Within r2SCAN, La2Au4InGe3 (space group P-4m2) is found to have a real part of the dielectric function at 633 nm of -1.1 and an Im(ε) at 633 nm of 23.

Within r2SCAN, BaZn2GaP (space group I4mm) is found to have an E_f of -0.5 eV/atom.

Within r²SCAN+rVV10, Tl2TeI2Br4 (space group I4/m) is found to have an average electron effective mass of 0.64 m0.

Within HSE06, C6H8Cl2F3N3 (space group Cmcm) is found to have a calculated E_g (direct) of 3.61 eV and a calculated band-gap energy (incl. SOC) of 3.61 eV.

Within r2SCAN, LaInGe (space group Cmcm) is found to have an optical reflectivity R at 450 nm of 59 %, an optical reflectivity R at 550 nm of 60 %, an optical reflectivity R at 633 nm of 57 % and an optical reflectivity R at 650 nm of 57 %.

Within r2SCAN, Mg3PtGa3Ge2 (space group P-62m) is found to have a C11 of 139 GPa, a C12 of 56.5 GPa, a C13 of 55.7 GPa, a C33 of 142 GPa and a C44 of 37.7 GPa.

Within r2SCAN, InHfS2 (space group R3m) is found to have an E_f of -1.3 eV/atom.

TbNiNpO6 (space group P-31c) was studied in r²SCAN+U, where its m* of holes parallel to the (001) plane equals 9.7 m0.